First-principles data

Formula & System & Functional & Remark & Surface stress σ$_{s}$ parallel to the 5.09 Å side of the cell (+ tensile, − compressive) [N/m] & Surface stress perpendicular to the 5.09 Å cell edge (tensile positive) [N/m] & Magnitude of the shear component of the surface stress along the 5.09 Å axis [N/m] \\
\hline
Pmn21-HfO$_{2}$ (polar orthorhombic) as a freestanding (010) slab 2 cation layers thick & bare slab, Miller indices for a 3.4 × 5.1 × 3.8 Å cell & r2SCAN+rVV10 & not checked against measurements & 1.37 & 2.01 & 3.04 \\